Calculated properties

DFT-PBEsol predicts that FeSi-type ruthenium monosilicide has an energy of formation of -0.70 eV/atom. Experimentally, RuSi (phase not stated) has a formation enthalpy of -0.43581 eV/atom.

DFT-PBEsol predicts that cubic rubidium molybdenum iodide (Rb$_3$MoI$_6$) (Fm-3m) (under 15 GPa) has a theoretical band gap of 0.21 eV.

DFT-PBEsol gives SiGe (Pmma) an energy of formation of 0.01 eV/atom.

r2SCAN+SOC gives monoclinic Ta-V compound Ta$_3$V (P2/m) a density of states within about 0.2 eV of the Fermi level of 1.392 states/eV per atom.